Computed values

## Ru(cymene)(chd)/N2H4 thermal ALD process for Ru on Ru(10-15), doses: 10 Pa for 2 s then 100 Pa for 10 s, with 5 s purges, chd: 1,3-cyclohexadiene, cymene: p-cymene
a mean-field microkinetic model on RPBE//rev-vdW-DF2 (worse than guessing on published processes) results
remark: this model missed its lab check; every site acts as a step edge in the model; the precursor already loosens a ligand as it lands; the model has no sink for the precursor's carbon, so any that stays limits growth; unlimited, CVD-like growth from an endless supply of gas, with solid C favoured
net growth per cycle of ruthenium at a deposition temperature of 200 °C: 35 atoms/nm²